First-principles data

A 2D form of stannic sulfide (bilayer, 180° twist, S above subsurface S) was studied in LDA, where its electron affinity (EA) equals 5.50 eV. A 2D form of gallium monoselenide (bilayer, parallel stacking, Se over Ga) was studied in HSE06, where its electron affinity (EA) equals 3.46 eV.